Calculated properties

Within r2SCAN, Ga4AlN5 [P63mc] is found to have a ΔH<sub>f</sub> of -0.8 eV/atom. Within r2SCAN+rVV10, rubidium telluride (Rb<sub>2</sub>Te) [Fddd] is found to have a ΔH<sub>f</sub> of -1.1 eV/atom. Within r2SCAN+U, CaCr<sub>2</sub>F<sub>10</sub> [C2] is found to have a ΔH<sub>f</sub> of -3.0 eV/atom. As<sub>7</sub>Rb<sub>3</sub> [Cm] was studied in HSEsol, where its ΔH<sub>f</sub> equals -0.4 eV/atom.